ThAsS in P4/nmm, (101) surface, 14.3 Å film by PET-OMat-S (machine-learned potential) -> surface energy 0.77 J/m2
TaRh2 in Cmmm, (010) surface, 11.9 Å film by r2SCAN -> surface energy 2.82 J/m2
GaAl4P4As in Cm, (010) face, 3.9 Å film by r2SCAN -> surface energy 0.77 J/m2
Nb5Mo4 in P-3m1, (10-10) face, 7.8 Å film by r2SCAN -> surface energy 2.95 J/m2
ThSe in Pm-3m, (110) face, 5.1 Å film by r2SCAN+SOC -> surface energy 0.98 J/m2
In2SnBr2I2 in C2/m, (110) surface, 12.4 Å film by HSEsol (remark: doubtful: it includes the strain energy of another functional's geometry) -> surface energy 0.12 J/m2
YHfP2 in R-3m, (11-20) surface, 5.7 Å film by LDA (remark: doubtful: it includes the strain energy of another functional's geometry) -> surface energy 1.84 J/m2
K2CdSnS4 in I-42m, (001) face, 6.7 Å film by SevenNet-l3i5 (machine-learned potential) -> surface energy 0.51 J/m2
B1 PbTe, (110) face, 11.4 Å film by r2SCAN+rVV10 (remark: doubtful: it includes the strain energy of another functional's geometry) -> surface energy 0.53 J/m2
Mg2Rh3Si in Cmmm, (010) face, 19.0 Å film by r2SCAN+SOC -> surface energy 1.90 J/m2
Cd4HgO5 in I4/m, (001) face, 7.1 Å film by N12 (remark: doubtful: it includes the strain energy of another functional's geometry) -> surface energy 0.55 J/m2
Ta2NbW3 in Cmmm, (010) face, 6.8 Å film by HSE12 (remark: doubtful: it includes the strain energy of another functional's geometry) -> surface energy 3.32 J/m2
CaMgCu in P4/nmm, (100) face, 4.2 Å film by HSE06 (remark: doubtful: it includes the strain energy of another functional's geometry) -> surface energy 0.69 J/m2
Al2AsSb in P3m1, (11-20) face, 6.3 Å film by PET-OMat-S+D3(BJ) (machine-learned potential) -> surface energy 0.74 J/m2
TiV2N in P4/nmm, (100) face, 7.5 Å film by PET-MAD-S 1.6 (machine-learned potential) -> surface energy 2.98 J/m2
SrZnO2 in Pnma, (010) face, 8.3 Å film by r2SCAN -> surface energy 1.51 J/m2
Cd5SSe4 in Immm, (100) face, 3.9 Å film by r2SCAN -> surface energy 0.38 J/m2
Ti2WMoC4 in R3m, (11-20) face, 7.6 Å film by r2SCAN -> surface energy 2.99 J/m2
ZnO in Pnma, (001) face, 13.0 Å film by PET-OMAD-S (machine-learned potential) -> surface energy 0.60 J/m2
Ti3Ru4Zn in R-3m, (11-20) face, 10.7 Å film by PET-MAD-S 1.6 (machine-learned potential) -> surface energy 2.63 J/m2
Ba6PtS5 in C2/m, (010) face, 13.4 Å film by rev-vdW-DF2 (remark: doubtful: it includes the strain energy of another functional's geometry) -> surface energy 0.84 J/m2
Sr2MgZn in P4/mmm, (110) face, 5.5 Å film by LDA (remark: doubtful: it includes the strain energy of another functional's geometry) -> surface energy 0.54 J/m2
La3Al4Ge2 in C2/m, (010) surface, 8.6 Å film by PET-OMat-S (machine-learned potential) -> surface energy 1.02 J/m2
NbNi3 in P63/mmc, (0001) face, 8.5 Å film by PBEsol -> surface energy 2.39 J/m2
MgCdO2 in Pmmn, (100) surface, 9.4 Å film by r2SCAN+rVV10 -> surface energy 1.99 J/m2
Au4Ag in C2/m, (110) face, 3.4 Å film by HSE06 (remark: doubtful: it includes the strain energy of another functional's geometry) -> surface energy 1.06 J/m2
PuRu in Pm-3m, (110) face, 11.7 Å film by LDA (remark: doubtful) -> surface energy 1.44 J/m2
CaNiAl in Pbcm, (010) face, 15.0 Å film by SevenNet-l3i5 (machine-learned potential) -> surface energy 1.18 J/m2
TiNbC2 in P4/mmm, (110) face, 4.4 Å film by PET-MAD-S 1.6 (machine-learned potential) -> surface energy 1.95 J/m2
Au2Pd3Sn2 in C2/m, (001) face, 19.6 Å film by PBEsol -> surface energy 1.03 J/m2
AcHO2 in P21, (100) surface, 17.0 Å film by HISS (remark: doubtful: it includes the strain energy of another functional's geometry) -> surface energy 0.52 J/m2
Ti2Mo2CN in Imm2, (010) face, 8.4 Å film by LDA (remark: doubtful: it includes the strain energy of another functional's geometry) -> surface energy 2.39 J/m2